Simulation summary

rhombohedral BiSbTe₃ (R3m); HSE06 hybrid DFT; computed band gap: 0.6 eV
monoclinic GeAsSe (C2/m), 2D slab, 1 layer; HSE06+D3; computed band gap: 1.4 eV
orthorhombic NiCu₃ (Pmmn), (001) face, 17.2 Å film; HSE12s; computed band gap: 0.0 eV [experimental value: bulk Cu0.75Ni0.25 (alloy, Fm-3m): band gap = 0 eV (metallic, no gap)]
LiFeO2 (Cmcm); r2SCAN meta-GGA; computed band gap: 0.5 eV
orthorhombic GaO (Immm), (010) face, 9.9 Å film; HSE06 hybrid DFT; computed band gap: 3.1 eV
tetragonal ordered Al₂Sn₀.₅Si₀.₅Se (I-4); HSE06 hybrid DFT; computed band gap: 1.5 eV
Sb2Te3 (Fdd2), (110) surface, 9.5 Å film; HSE06 hybrid DFT; computed band gap: 0.9 eV [experimental value: Sb2Te3 (phase not stated): band gap = 0.3 eV (approximate value, p-type)]
AlSnO3 (P-31m), (11-20) surface, 5.0 Å film; DFT (PBEsol); computed band gap: 2.6 eV